Simulation summary

The etch step *GeF + HF(g) → *GeF-F + H (on 1 O) (HF splitting its H-F bond; once the site has reacted with 1 HF) on bare (110) surface of rutile GeO2 (periodic slab with a lateral area of 1.07 nm²) was studied in RPBE//r²SCAN+rVV10 (remark: not checked against measurements; sensitive to the slab's thickness), where its adsorption energy before reaction (negative if bound) equals -0.25 eV.

Within HSE06-D3(BJ)//r²SCAN+rVV10 with a ωB97M-V cluster correction, the etch step (*Si)3Si(OCH3) + H2O(g) → (*Si)2Si(OCH3)(OH) + *SiH (H2O breaking the Si-Si back bond) on Si(111), with one H on each top Si atom (1.15 nm² cell) (remark: not checked against measurements) is found to have an adsorption energy before reaction (negative if bound) of -0.25 eV and a reaction energy (from the separated reactants to the product) of -0.12 eV.

The etch step (*O)2(*S)SiF + H(g) → (*O)2SiHF + *S• (H• breaking the Si-S back bond, from the Si side; S in place of one of the site's O neighbours) on α-cristobalite SiO2(101) surface with 4.9 single silanols/nm² (periodic slab with a lateral area of 1.63 nm²) was studied in HSE06-D3(BJ)//r²SCAN+rVV10 with a ωB97M-V cluster correction (remark: not checked against measurements), where its adsorption energy before reaction (negative if bound) equals 0.01 eV and its reaction energy (from the separated reactants to the product) equals 0.33 eV.

The reaction O-H* + InMe3 → O-InMe2* + CH4 (first ligand exchange) on β-Si3N4(0001) terminated with 6.0 OH and 6.0 NH groups per nm² (periodic cell with a 1.50 nm² cross section) was studied in HSE06-D3(BJ)//r²SCAN+rVV10 (remark: not checked against measurements), where its adsorption energy before reaction (negative if bound) equals -0.86 eV, its reaction energy (from the separated reactants to the separated products) equals -1.53 eV, its reaction energy (from the separated reactants to the separated products, at the best site found) equals -1.55 eV, its reaction energy (from the separated reactants to the adsorbed products, before desorption) equals -1.74 eV and its desorption energy of the gaseous product equals 0.21 eV.

The reaction SnCl2(g) + H* → SnHCl2* (insertion in a surface bond) at a surface Ge atom on Ge(001)-(2×1):H (2.56 nm² slab cell) was studied in HSE06-D3(BJ)//r²SCAN+rVV10 (remark: not checked against measurements), where its adsorption energy before reaction (negative if bound) equals -0.93 eV and its reaction energy (from the separated reactants to the product) equals -0.87 eV.

The etch step (*O)Si(OH)3 + H2O(g) → *OH + Si(OH)4(g) (H2O breaking the last Si-O back bond; once the site has reacted with 2 H2O) on a-Si2N2O slab carrying 1.7 NH2, 3.4 OH and 3.4 NH per nm² of surface (scission of the 1.62 Å bond at the Si with starting Si-O bonds of 1.62, 1.62, 1.63 and 1.63 Å, in-plane cell area 1.18 nm²) was studied in RPBE//r²SCAN+rVV10 (remark: not checked against measurements; one patch of a glass that a learned potential made; one site of one small amorphous model; the surface is metastable, as it has a lower form), where its adsorption energy before reaction (negative if bound) equals -0.15 eV.

The ligand transfer F* + HfCl4 → Cl* + HfFCl3, which hands Cl to a top La atom (originally bonded to 9 F) on LaF3(0001) surface (lateral cell area of 1.33 nm²) was studied in r²SCAN+rVV10 (remark: not checked against measurements), where its adsorption energy before reaction (negative if bound) equals -2.06 eV, its reaction energy (from the separated reactants to the separated products) equals -0.35 eV, its reaction energy (from the separated reactants to the adsorbed products, before desorption) equals -2.16 eV and its desorption energy of the gaseous product equals 1.81 eV.

The reaction Si-H* + Sn(NMe2)4 → Si-Sn(NMe2)3* + HNMe2 (ligand exchange on a hydrogen-ended surface) on Si0.5Ge0.5(100)-(2×1), with one H on each dimer atom (1.22 nm² cell) was studied in r²SCAN+rVV10 (remark: not checked against measurements; one random arrangement of the alloy), where its adsorption energy before reaction (negative if bound) equals -0.67 eV, its reaction energy (from the separated reactants to the separated products) equals -0.84 eV, its reaction energy (from the separated reactants to the separated products, at the best site found) equals -1.16 eV and its reaction energy (from the separated reactants to the adsorbed products, before desorption) equals -0.79 eV.

Within RPBE//r²SCAN+rVV10, the reaction AlCH3(g) + H* → AlH(CH3)* (insertion in a surface bond) at a surface Ga atom on GaN (0001) face covered with adsorbed hydrogen (0.75 ML H coverage, 1.05 nm² surface cell) (remark: not checked against measurements) is found to have an adsorption energy before reaction (negative if bound) of -2.19 eV and a reaction energy (from the separated reactants to the product) of -1.43 eV.

The etch step CH3F(g) → CH3 (on 1 As) + F (on 1 Ga) (CH3F breaking its C-F bond) on clean In0.5Ga0.5As(110) surface (periodic slab with a lateral area of 1.46 nm²) was studied in r²SCAN+rVV10 (remark: not checked against measurements; the alloy is an ordered stand-in), where its adsorption energy before reaction (negative if bound) equals -0.47 eV and its reaction energy (from the separated reactants to the product) equals -1.53 eV.

The etch step *AlF + HCl(g) → *AlF-Cl + H (on 1 N), where Cl is shared with Al (HCl splitting its H-Cl bond) on AlN(0001), with three F for every four top Al atoms (at a site with one Al that starts bonded to F at 1.67, N at 1.91, N at 1.93 and N at 1.93 Å, 1.00 nm² cell) was studied in rev-vdW-DF2//r²SCAN+rVV10 (remark: not checked against measurements; the polar slab has an unscreened field), where its adsorption energy before reaction (negative if bound) equals -0.96 eV.

Within RPBE//r²SCAN+rVV10, the ligand transfer F* + Al(CH3)3 → CH3* + AlF(CH3)2, which hands CH3 to a top Hf atom (originally bonded to 5 F and 3 O; already with 2 CH3 in place of as many F) on fluorinated monoclinic HfO2(-111), with 18.3 F per nm² (1.31 nm² cell) (remark: not checked against measurements; the starting surface has a lower form; the surface is metastable, as it has a lower form) is found to have an adsorption energy before reaction (negative if bound) of 0.08 eV.

The etch step CHF3(g) → CHF2 (on 1 As) + F (on 1 In) (CHF3 breaking its C-F bond) on clean InAs(110) surface (periodic slab with a lateral area of 1.57 nm²) was studied in rev-vdW-DF2//r²SCAN+rVV10 (remark: not checked against measurements), where its adsorption energy before reaction (negative if bound) equals -0.23 eV and its reaction energy (from the separated reactants to the product) equals -0.44 eV.

The ligand transfer F* + SiCl4 → Cl* + SiFCl3, which hands Cl to the added Zr atom (originally bonded to 6 F; already with 2 Cl in place of as many F) on β-ZrF4(100) carrying one extra ZrF4 formula unit (lateral cell area of 1.54 nm²) was studied in HSE06-D3(BJ)//r²SCAN+rVV10 (remark: not checked against measurements), where its adsorption energy before reaction (negative if bound) equals -0.59 eV, its reaction energy (from the separated reactants to the adsorbed products, before desorption) equals -0.14 eV and its reaction energy (from the separated reactants to the separated products, in the surface's lowest form found) equals -0.30 eV.

The reaction OH* + phenol → OPh* + H2O (surface group's replacement) on hydroxylated wz-ZnO(0001) with 5.6 bridging OH per nm² (1.08 nm² slab cell) was studied in r²SCAN+rVV10 (remark: not checked against measurements; the polar slab has an unscreened field), where its adsorption energy before reaction (negative if bound) equals -1.05 eV and its reaction energy (from the separated reactants to the separated products, at the best site found) equals -0.55 eV.

Within r²SCAN+rVV10, the etch step SF6(g) → 3 F (each on 1 Ta) + SF3 (near the surface, with no covalent bond to it), where the SF3 is held as a cation (SF6 breaking its S-F bond) on bare θ-TaN(0001), ending in Ta (0.89 nm² cell) (remark: not checked against measurements; its electronic state is in doubt; the surface is metastable, as it has a lower form) is found to have an adsorption energy before reaction (negative if bound) of -0.24 eV and a reaction energy (from the separated reactants to the product) of -5.21 eV.

The ligand transfer F* + CCl4 → Cl* + CFCl3, which hands Cl to a top Al atom (originally bonded to 4 F and 2 O) on amorphous form of AlOF (lateral cell area of 1.39 nm²) was studied in RPBE//r²SCAN+rVV10 (remark: not checked against measurements; one site of one small amorphous model; the starting site has a lower form), where its adsorption energy before reaction (negative if bound) equals 0.31 eV, its reaction energy (from the separated reactants to the separated products) equals 0.21 eV and its reaction energy (from the separated reactants to the adsorbed products, before desorption) equals 1.68 eV.

Within HSE06-D3(BJ)//r²SCAN+rVV10 with a CCSD(T) cluster correction, the etch step (*C)3CH + H(g) → (*C)2CH2 + *C• (H• breaking the C-C back bond) on H-passivated diamond(111), one H on each top C atom (periodic slab with a lateral area of 0.88 nm²) (remark: not checked against measurements) is found to have an adsorption energy before reaction (negative if bound) of 0.04 eV and a reaction energy (from the separated reactants to the product) of 1.72 eV.

The ligand transfer O* + GeF4 → O-GeF3* + F*, which hands F to a top Mo atom (originally bonded to 6 O) on unmodified α-MoO3(010) surface (lateral cell area of 1.29 nm²) was studied in HSE06-D3(BJ)//r²SCAN+rVV10 (remark: not checked against measurements; the slab may be too thin), where its adsorption energy before reaction (negative if bound) equals -0.29 eV and its reaction energy (from the separated reactants to the product) equals 0.49 eV.

Within rev-vdW-DF2//r²SCAN+rVV10, the reaction S-H* + InMe3 → S-InMe2* + CH4 (first ligand exchange) on zinc-blende ZnS(110), one H2S per top Zn site, one third split into SH and H (1.22 nm² slab cell) (remark: not checked against measurements) is found to have an adsorption energy before reaction (negative if bound) of -0.73 eV, a reaction energy (from the separated reactants to the separated products) of -2.45 eV, a reaction energy (from the separated reactants to the adsorbed products, before desorption) of -2.63 eV and a desorption energy of the gaseous product of 0.18 eV.

Within rev-vdW-DF2//r²SCAN+rVV10, the reaction Cl(g) + H* → HCl(g) (abstraction by a radical) at a surface C atom on H-covered diamond(001)-2×1 (1.01 nm² cell) (remark: not checked against measurements) is found to have an adsorption energy before reaction (negative if bound) of -1.00 eV and a reaction energy (from the separated reactants to the separated products) of 0.04 eV.

Within RPBE//r²SCAN+rVV10, the ligand transfer O* + CH3COCl → O-CO(CH3)* + Cl*, which hands Cl to a top Mg atom (originally bonded to 5 O) on clean MgO(100) (lateral cell area of 1.41 nm²) (remark: not checked against measurements) is found to have an adsorption energy before reaction (negative if bound) of 0.27 eV and a reaction energy (from the separated reactants to the product) of -0.45 eV.

Within RPBE//r²SCAN+rVV10, the reaction O-ZnMe* + H2O → O-Zn(OH)* + CH4 (co-reactant's ligand exchange; following O-H* + ZnMe2 → O-ZnMe* + CH4; the grafted Zn is bonded to two O of the surface) on a-InGaZnO4 at a surface coverage of 6.9 OH/nm² (periodic cell with a 1.16 nm² cross section) (remark: not checked against measurements; one patch of a glass that a learned potential made) is found to have an adsorption energy before reaction (negative if bound) of -0.19 eV, a reaction energy (from the separated reactants to the separated products) of 0.52 eV, a reaction energy (from the separated reactants to the separated products, at the best site found) of -0.62 eV, a reaction energy (from the separated reactants to the adsorbed products, before desorption) of 0.56 eV and a desorption energy of the gaseous product of -0.04 eV.

The ligand transfer F* + CCl4 → Cl* + CFCl3, which hands Cl to the added Al atom (originally bonded to 5 F) on defective α-AlF3(01-12) surface with one AlF3 added as an ad-unit (lateral cell area of 1.92 nm²) was studied in rev-vdW-DF2//r²SCAN+rVV10 (remark: not checked against measurements), where its adsorption energy before reaction (negative if bound) equals -0.54 eV, its reaction energy (from the separated reactants to the separated products) equals 0.15 eV and its reaction energy (from the separated reactants to the adsorbed products, before desorption) equals 0.71 eV.